Simulation summary

| Formula | Symmetry | System | Functional | Remark | Result | experimental value |
|---|---|---|---|---|---|---|
| Mn11ScGe11O33(BO3) | P1, No. 1 | - | r2SCANh | the magnetic order is undecided | maximum magnetic moment on an individual atom 4.27 μ_B; magnetization 0.08 T; energy by which FM order is favored over the best competing order -16 meV per magnetic atom | - |
| Li2In | Cmcm, No. 63 | - | r²SCAN | - | ρ 3.84 g/cm³; decomposition energy ΔE_d (compound minus competing phases) -11 meV atom⁻¹; cohesive energy 2.21 eV/atom; DOS at E_F 0.24 per eV per atom | - |
| ScGe2 | Cmcm | - | PBEsol | - | ρ 5.92 g/cm³; DOS at E_F 0.37 per eV per atom | - |
| Sb15IF48 | Cm, No. 8 | - | optB86b-vdW | - | theoretical VBM–CBM gap 2.83 eV | - |
| ordered In0.3Al0.7Sb | C222, No. 21 | - | HSE06 with spin-orbit coupling | - | theoretical VBM–CBM gap 1.40 eV | - |
| CuSiAsS | R3m | - | HSE06 | - | theoretical E_g (direct) 1.22 eV; bandgap calculated with spin–orbit coupling (SOC) 1.02 eV; ρ 4.28 g/cm³; decomposition energy ΔE_d (compound minus competing phases) -29 meV atom⁻¹ | - |
| Mg4Te2SeS | I-42m, No. 121 | N substituting for Te (NTe) | r2SCAN+rVV10, against HSE06's band edges | - | E_A − E_V for N 0.62 eV; depth of the defect's deepest level from the nearer band edge 0.62 eV | - |
| CdS | C2/m | - | HSE06 | - | theoretical E_g (direct) 2.27 eV | CdS (hexagonal, P63mc): band gap = 2.42 eV |